Computed values

With r²SCAN on HSE06 geometries, we obtain for Hg on the Si site (HgSi) in zinc blende SiGe (an ordered alloy, charge 0, spin 1, about C3v symmetry, nucleus: Si with 4 Ge at 2.37 to 2.40 Å, 4.78 Å from the atom with the most spin, mean of 3 alike) (remark: the ground state is unsure; the isotropic part lacks core polarization) an isotropic ²⁹Si hyperfine parameter A_iso of -4.29 MHz and an anisotropic HF interaction constant b for ²⁹Si (defined by A∥ = a + 2b) of -1.19 MHz. Calculations on a complex of La on the Zr site and a H interstitial (La_Zr–H_i) in zircon (ZrSiO4) (charge +1, spin 1/2, about C1 symmetry, nucleus: Si with 4 O at 1.60 to 1.68 Å, 1.68 Å from the atom with the most spin) with DD-PBE0 on HSE06 geometries (remark: this charge is never the stable one; the isotropic part lacks core polarization) yield an isotropic ²⁹Si hyperfine parameter A_iso of 18.8 MHz and an anisotropic HF interaction constant b for ²⁹Si (defined by A∥ = a + 2b) of -0.80 MHz. With r²SCAN on HSE06 geometries, we obtain for a complex of B on the Si site and vanadium on the Si site in 4H-SiC (P63mc) (4H polytype, charge -1, spin 1/2, on the hexagonal site of Si and the quasi-cubic site of Si, about C1 symmetry, nucleus: Si with 4 C at 1.87 to 1.90 Å, 3.2 Å from the atom with the most spin) (remark: the isotropic part lacks core polarization) an isotropic ²⁹Si hyperfine parameter A_iso of -31.8 MHz and an anisotropic HF interaction constant b for ²⁹Si (defined by A∥ = a + 2b) of -1.84 MHz. With DD-PBE0 on HSE06 geometries, we obtain for a complex of F on the O site and Zr on the Si site (FO–ZrSi) in low quartz (SiO2) (charge 0, spin 1/2, about C1 symmetry, nucleus: Si with 4 O at 1.61 to 1.62 Å, 4.83 Å from the atom with the most spin) (remark: this charge is never the stable one; the isotropic part lacks core polarization) an isotropic ²⁹Si hyperfine parameter A_iso of -33.1 MHz and an anisotropic HF interaction constant b for ²⁹Si (defined by A∥ = a + 2b) of -1.86 MHz. With PBEsol on HSE06 geometries, we obtain for Ga on Al's site next to Si on Al's site in alpha-Al2O3 (R-3c) (charge 0, spin 1/2, about C3 symmetry, nucleus: Si with 6 O at 1.81 to 1.82 Å, part of the defect, 2.9 Å from the atom with the most spin) (remark: this charge is never the stable one; the isotropic part lacks core polarization) an isotropic ²⁹Si hyperfine parameter A_iso of 1.27 MHz and an anisotropic HF interaction constant b for ²⁹Si (defined by A∥ = a + 2b) of -0.45 MHz. With PBEsol on HSE06 geometries, we obtain for B on Si's site next to F on O's site in Si2N2O (Cmc21) (charge -1, spin 1/2, about C1 symmetry, nucleus: Si with 1 O at 1.63 Å and 3 N at 1.69 to 1.75 Å, 3.26 Å from the atom with the most spin) (remark: this charge is never the stable one; the isotropic part lacks core polarization) an isotropic ²⁹Si hyperfine parameter A_iso of -63.7 MHz and an anisotropic HF interaction constant b for ²⁹Si (defined by A∥ = a + 2b) of -3.79 MHz. Calculations on Bi on the Si site (BiSi) in beta-Si3N4 (charge 0, spin 1/2, about Cs symmetry, nucleus: Si with 4 N at 1.69 to 1.76 Å, 1.69 Å from the atom with the most spin, mean of 2 alike) with DD-PBE0 on HSE06 geometries (remark: this charge is never the stable one; the isotropic part lacks core polarization) yield an isotropic ²⁹Si hyperfine parameter A_iso of 9.03 MHz and an anisotropic HF interaction constant b for ²⁹Si (defined by A∥ = a + 2b) of -0.94 MHz. Calculations on a complex of La on the Hf site and Si on the Hf site (LaHf–SiHf) in HfZrO4 (Pc) (polar orthorhombic phase, Hf and Zr in alternate (001) planes, charge 0, spin 1/2, about C1 symmetry, nucleus: Si with 4 O at 1.66 to 1.69 Å, part of the defect, 3.0 Å from the atom with the most spin) with DD-PBE0 on HSE06 geometries (remark: a lower, rearranged state exists; the isotropic part lacks core polarization) yield an isotropic ²⁹Si hyperfine parameter A_iso of 12.0 MHz and an anisotropic HF interaction constant b for ²⁹Si (defined by A∥ = a + 2b) of -0.44 MHz. Calculations on Au on Si's site next to interstitial Mn in diamond cubic Si (Fd-3m) (charge +1, spin 3/2, about C3v symmetry, nucleus: Si with 4 Si at 2.35 to 2.42 Å and 1 Mn at 2.77 Å, 2.77 Å from the atom with the most spin, mean of 3 alike) with DD-PBE0 on HSE06 geometries (remark: may be spin-contaminated; sensitive to the k-mesh; the isotropic part lacks core polarization) yield an isotropic ²⁹Si hyperfine parameter A_iso of -4.22 MHz and an anisotropic HF interaction constant b for ²⁹Si (defined by A∥ = a + 2b) of -1.64 MHz. With PBEsol on HSE06 geometries, we obtain for a complex of Si on the Ga site and a vacancy on the Ga sublattice (SiGa–VGa) in GaAs (charge 0, spin 1, about C1 symmetry, nucleus: Si with 4 As at 2.36 to 2.40 Å, part of the defect, 6.11 Å from the atom with the most spin) (remark: the ground state is unsure; the isotropic part lacks core polarization) an isotropic ²⁹Si hyperfine parameter A_iso of -1.46 MHz and an anisotropic HF interaction constant b for ²⁹Si (defined by A∥ = a + 2b) of -0.56 MHz. Calculations on a complex of La on the Hf site and a H interstitial (La_Hf–H_i) in hafnon (HfSiO4) (charge -1, spin 1/2, about C1 symmetry, nucleus: Si with 4 O at 1.62 to 1.64 Å, 1.87 Å from the atom with the most spin) with PBEsol on HSE06 geometries (remark: this charge is never the stable one; the isotropic part lacks core polarization) yield an isotropic ²⁹Si hyperfine parameter A_iso of 19.4 MHz and an anisotropic HF interaction constant b for ²⁹Si (defined by A∥ = a + 2b) of -1.91 MHz. Calculations on Li on Ga's site next to Si on Ga's site in β-Ga2O3 (C2/m) (charge +1, spin 1, on the Ga site with 4 O at a mean 1.84 Å and the Ga site with 4 O at a mean 1.84 Å, about C1 symmetry, nucleus: Si with 4 O at 1.61 to 1.67 Å, part of the defect, 3.52 Å from the atom with the most spin) with DD-PBE0 on HSE06 geometries (remark: the isotropic part lacks core polarization) yield an isotropic ²⁹Si hyperfine parameter A_iso of 0.11 MHz and an anisotropic HF interaction constant b for ²⁹Si (defined by A∥ = a + 2b) of -0.19 MHz.